Crystal  Symmetry  System  Functional  Remark  Result
actinium dihydride  Fm-3m  -  SevenNet-l3i5 (machine-learned potential)  without LO-TO splitting  top optical phonon 912 cm⁻¹
Fe2Co2PdNi3  Pmm2  applied [100]–[010] shear of +1.5%  PBEsol  -  mean distance to the nearest neighbour 2.461 Å; shortest distance from Fe to its first shell of neighbours 2.436 Å; longest distance from Fe to its first shell of neighbours 2.578 Å
ordered CuAl0.5Ga0.5S2  I-4  (001)-plane biaxial strain: -3%  r2SCAN+D4  -  energy relative to the unstrained cell 11.23 meV/atom; mean in-plane stress, positive in tension -3.373 GPa
ZrW2MoN4  P2/m  -3% biaxial strain in the (001) plane, other dimensions held  PBEsol  -  mean distance to the nearest neighbour 2.138 Å; shortest distance from Zr to its first shell of neighbours 2.200 Å; longest distance from Zr to its first shell of neighbours 2.211 Å